G₀W₀@r2SCAN, with spin-orbit coupling where it matters, at 300 K predicts that AgScS2 in R-3m has a G0W0 hole density-of-states effective mass of 1.05 m0.
r2SCAN gives Al$_{3}$B$_{8}$ in Pmmm a ρ$_{calc}$ of 2.79 g cm⁻³, a crystal binding energy relative to isolated atoms of 5.43 eV per atom and an electronic DOS g(E$_{F}$) of 0.192 per eV per atom.